{"compound": "In2GaTeSe2", "space_group": "Cm", "method": "PET-OMat-S+D3(BJ) (machine-learned potential)", "formation enthalpy [eV atom⁻¹]": -0.42}
{"compound": "ZrMnGe2", "space_group": "P4/nmm", "method": "DFT (PBEsol)", "minimum optical phonon frequency ω_min at the Γ point (imaginary modes negative) [1/cm]": 104.1}
{"compound": "Ca3CoRhO6", "space_group": "R-3c", "system": "neutral Vac_Co, 44-atom cell", "method": "HSE06 hybrid DFT", "total magnetic moment per cell [Bohr magnetons]": 15, "highest spin magnetic moment among all atomic sites [Bohr magnetons]": 3.012}
{"compound": "AuAg6Zn2", "space_group": "C2/m", "system": "(110) slab, 11.4 Å film", "method": "r2SCAN meta-GGA", "DOS near E_F (about ±0.2 eV) [states/eV per atom]": 0.230}
{"compound": "Mg3HfAu4", "space_group": "P4/mmm", "system": "(110) slab, 11.4 Å film", "method": "HSE06 hybrid DFT", "remark": "doubtful: it includes the strain energy of another functional's geometry", "E_surf [J m⁻²]": 1.08}
{"compound": "1T-NbTe2", "system": "Bi_Te, 12.5% Bi", "method": "rVV10", "DOS near E_F (about ±0.4 eV) [states/eV per atom]": 0.696}
{"compound": "Mg2HfGa5", "space_group": "P-1", "system": "neutral Mg vacancy, 32-atom cell", "method": "DFT (PBEsol)", "DOS near E_F (about ±0.4 eV) [states/eV per atom]": 0.368}
{"compound": "Pd5Al2", "space_group": "C2/c", "system": "(001) slab, 3.6 Å film", "method": "AM05", "remark": "doubtful", "DOS near E_F (about ±0.2 eV) [states/eV per atom]": 0.350}
{"compound": "Hf3Co", "space_group": "Cmcm", "system": "neutral Vac_Co, 24-atom cell", "method": "r2SCAN meta-GGA", "DOS near E_F (about ±0.4 eV) [states/eV per atom]": 1.139}
{"compound": "TaVO5", "space_group": "Pnma", "method": "DD-RSH-CAM", "calculated widest gap in the density of states around E_F [eV]": 5.006, "calculated electronic gap between occupied and empty levels [eV]": 5.006}
{"compound": "orthorhombic perovskite YGaO3", "system": "Sc_Y, 1 in 8", "method": "r2SCAN meta-GGA", "ΔE_sub [eV]": 0.73}
{"compound": "TiNb2Mo3", "space_group": "Amm2", "method": "PET-MAD-S 1.6 (machine-learned potential)", "formation enthalpy [eV atom⁻¹]": -0.08}
{"compound": "Be17Hf2", "space_group": "R-3m", "system": "neutral Vac_Be (12-fold site), 38-atom cell, Be-rich", "method": "r2SCAN meta-GGA", "defect formation energy [eV]": 2.10}
{"compound": "Au3Ag2", "space_group": "P4/m", "system": "neutral Au vacancy (next to 4 Ag and 8 Au), 30-atom cell", "method": "r2SCAN meta-GGA", "DOS near E_F (about ±0.4 eV) [states/eV per atom]": 0.257}
{"compound": "CaNbO3", "space_group": "R3c", "system": "(11-20) slab, 8.3 Å film", "method": "r²SCAN+D3(BJ)-ATM", "work function φ [eV]": 3.03}
{"compound": "L10 VRh", "system": "(101) slab, 8.7 Å film", "method": "HSE06 hybrid DFT", "work function φ [eV]": 4.73}
{"compound": "IrBiSe", "space_group": "P2_1/c", "system": "(001) slab, 9.5 Å film", "method": "PET-MAD-S 1.6 (machine-learned potential)", "E_surf [J m⁻²]": 0.84}
{"compound": "Sc2Ru12P7", "space_group": "P-6", "method": "r²SCAN+SOC", "DOS near E_F (about ±0.4 eV) [states/eV per atom]": 0.491}
{"compound": "YNi2Sb2", "space_group": "P4/nmm", "system": "(100) slab, 8.7 Å film", "method": "r2SCAN meta-GGA", "average nearest-neighbor distance [Å]": 2.557, "height difference between the highest and lowest nuclei in the film [Å]": 7.341, "minimum distance between any two atoms [Å]": 2.421}
{"compound": "PdAgZn2", "space_group": "P4/mmm", "system": "(110) surface, 4.0 Å film", "method": "DFT (PBEsol)", "E_surf [J m⁻²]": 1.29}
{"compound": "Zr2Pd2Cu2GaIn", "space_group": "P-4m2", "method": "r2SCAN meta-GGA", "DOS near E_F (about ±0.4 eV) [states/eV per atom]": 0.410}
{"compound": "chalcopyrite ZnSnN2", "space_group": "I-42d", "system": "(110) surface, 10.0 Å film", "method": "r²SCAN+SOC", "E_surf [J m⁻²]": 1.69}
{"compound": "TiCoP", "space_group": "Pnma", "system": "(010) slab, 3.5 Å film", "method": "r2SCAN meta-GGA", "work function φ [eV]": 4.37}
{"compound": "LaPdZn", "space_group": "Pnma", "method": "DFT (PBEsol)", "volume per atom [Å3/atom]": 20.7}